Simulation summary

Cs1 Nd1 S2 (P6_3/mmc), under an applied pressure of 2 GPa / DFT-PBEsol / volume: 28 Å³ per atom
Ge1 Rh4 Si1 Ti2 (Cmmm), under biaxial strain of +1.5% in the (001) plane / DFT-PBEsol / near-Fermi-level density of states (DOS, window half-width ≈ 0.2 eV): 0.448 states/eV per atom / strain-induced change in total energy: 9.135 meV atom⁻¹ / direction-averaged in-plane stress σip (positive for tension): 6.987 GPa
Cd1 Hf2 Mg2 O8 Zn1 (Imm2) / r2SCAN+D3(BJ)-ATM / ΔHf: -2.9 eV per atom
SnSiO4 (I-4) / PBEsol+D3(BJ) / calculated electronic band gap: 3.7 eV
Mo2 S1 Se1 Te2 (R3m), under biaxial strain of +1.2% in the (0001) plane / r2SCAN+rVV10 / strain-induced change in total energy: 3.819 meV atom⁻¹ / direction-averaged in-plane stress σip (positive for tension): 2.260 GPa
H6 K2 O6 Pb1 (R-3) / DFT-r2SCAN (remark: doubtful: two programs disagree under PBEsol) / Δn (ne − no): 0.046
Ga1 Na1 Te2 (P-4m2) / DFT-HSE06 / calculated direct band gap: 1.201 eV
Al1 Mo1 (Cmcm) / HSE12 / near-Fermi-level density of states (DOS, window half-width ≈ 0.2 eV): 0.516 states/eV per atom / avg. Fermi velocity vF: 4.555 10⁵ m/s
Al1 Ga4 In2 P7 (Imm2), uniaxial strain ∥ [100]: -1% / DFT-PBEsol (remark: without LO-TO splitting) / ω_max(Γ): 446 cm^-1
Pt5Sn (P-1) / optB88-vdW / volume: 17 Å³ per atom
Ru2AlGa (P4/mmm) / PET-OMAD-S (machine-learned potential) / volume: 13 Å³ per atom
F2 Mn1 O2 Sr2 (I4/mmm), at the lattice parameters of Sr2CuO2F2 / DFT-r2SCAN / wavenumber of the lowest-lying optical phonon at the Brillouin zone centre (negative if imaginary): 126.0 cm^-1